Computed values

* SiC in P6_3mc, Si-site W impurity at the basal 90° Shockley partial dislocation with C core, 4H polytype, Burgers vector 1/3⟨1-100⟩, line along ⟨11-20⟩, glide plane (0001), core structure: glide set, with the double-period reconstruction, one defect per 12.3 Å of line: r²SCAN distance between tungsten and its closest atom in the bulk, charge +1 1.98 Å, q_Löwdin(W), bulk, defect charge +1 1.18 e, Hirshfeld magnetic moment of W in the bulk in charge state +1 0.67 Bohr magnetons